First-principles data

| Compound | Symmetry | Method | Result |
|---|---|---|---|
| Cu1 Rb1 Se1 Si1 Te2 | C2221 | r2SCAN+rVV10 | calculated band gap Eg 1.69 eV |
| Mg2OS | Pmmn | r2SCAN meta-GGA | cell volume per atom 13.9 Å^3/atom |